LDA on r²SCAN+rVV10 geometries run on unsupported 2-cation-layer (010) slab cleaved from ferroelectric o-HfO2 (Pca21), in-plane variable-cell relaxation, area A taken as cut, bare surfaces, polar axis ∥ [001] (remark: not checked against measurements) finished: energy of the crystal that it was cut from relative to the bulk monoclinic (P21/c) phase = 48.6 meV per cation
r²SCAN molecular dynamics run on adsorbate-free Pt(111), one impact of a neutral 4 eV Xe atom, incidence angle 45° from the surface normal, impact parameters 1.34 and 1.03 Å to two top-layer Pt atoms, slab at 0 K (remark: one trajectory, not a mean) finished: greatest depth of the Xe (below the host's highest atom, negative above it) = -1.90 Å, closest approach of the projectile to any Pt atom = 2.39 Å, greatest recoil energy of any of the slab's Pt atoms = 0.47 eV
scalar-relativistic ωB97M-V run on an isolated pair of neutral K and Sc atoms, lowest electronic state found, spin-unrestricted (remark: unlike r2SCAN's) finished: net number of unpaired spins (0.25 Å apart) = 0.00
HSE06 run on O vacancy with 2 added H atoms near the amorphous Al2O3/amorphous InGaZn4O7 interface, within non-crystalline Al2O3, 0.2 Å from interface no. 1 (remark: one site in one model; the passivant doesn't stay bonded at the defect) finished: net spin moment (charge state +4) = 0.00 μB
r²SCAN+rVV10 run on (10-10)-oriented β-phase Si3N4, starting from a bare surface, with 3.0 adsorbed Cl per square nanometer, 1.32 nm² slab cell (remark: a rebuilt layer, which a real surface needn't reach) finished: number of broken back bonds in the cell = 3
HSE06 run on an O vacancy near the interface of SiO2 on the polar faces of 4H-SiC, 3.1 Å into the amorphous SiO2 from interface 1, the Si face, (0001), of 4H-SiC against SiO2, at a site bonded to 2 Si (remark: one site in one model) finished: net spin moment (charge state 0) = 0.00 μB, shortest distance across the vacancy, Si-Si (charge state 0) = 2.48 Å
r2SCAN run on La,Y-codoped polar orthorhombic (Pca2_1) HfO2 with La on 6.25% and Y on 6.25% of the cation sites and compensating vacancies on 3.12% of the O sites, fully relaxed at zero stress, one Hf28La2Y2O62 special quasirandom structure, uniform switching path that exchanges the polar and spacer layers (remark: not checked against measurements) finished: switching barrier = 68.1 meV per formula unit, energy of the reversed state relative to the start, with the dopants left in place = 52.3 meV per formula unit, spontaneous polarization (half the charge switched along c) = 41.3 μC/cm²
r2SCAN run on (111) face of silicon with every top atom singly terminated by hydrogen and a subsequent HF loading of 0.9 nm⁻², recoil ejection of SiF from the surface, center-of-mass impulse on SiF along the outward normal, with its Si atom 1.63 Å below the highest atom and 3 Si-Si bonds to the substrate, cell area 1.15 nm², T = 0 K (remark: on a coarse k-mesh that may miss the band edges) finished: computed band gap of the slab (before the kick) = 1.51 eV
rev-vdW-DF2//r²SCAN+rVV10 run on clean Si(001)-2×1 at an in-plane strain of +3.0%, reaction 2 P (top layer) → P2(g) + a dimer vacancy (desorption of a group V dimer) at the two atoms of one dimer (bare P and bare P), in-plane supercell area 2.51 nm² (remark: not checked against measurements; its electronic state is in doubt; no saddle was found) finished: activation barrier (from the start of the path) = 4.53 eV, overall barrier (largest rise from any state to a later one, desorption included) = 4.66 eV
ωB97M-V/SMD//B3LYP-D4 run on aqueous cleavage of the Si-N bond of SiF3-NHSiH3 (a cluster model of silicon nitride) by water (helped by acetic acid), 3 additional explicit water molecules, 1 M etchant, associative mechanism (remark: this method missed its lab check) finished: electronic energy of the reactant complex relative to the separated reactants = -33.0 kJ/mol, electronic energy of the first intermediate relative to the separated reactants (adduct) = -49.0 kJ/mol, electronic energy of the second transition state relative to the separated reactants (H transfer) = -47.4 kJ/mol, electronic energy of the second intermediate relative to the separated reactants (adduct) = -59.9 kJ/mol, electronic energy of the third transition state relative to the separated reactants (2 H transfers) = -34.4 kJ/mol, electronic energy of the third intermediate relative to the separated reactants (adduct) = -83.2 kJ/mol
ωB97M-V without VV10//ωB97X-D3(BJ) run on gaseous Rh(C4H6), name: (butadiene)rhodium finished: dipole moment = 1.13 D
RPBE//rev-vdW-DF2 run on CF2(ads) → CF(ads) + F(ads) on the Ir(111) surface finished: activation barrier from the adsorbed reactant = 0.40 eV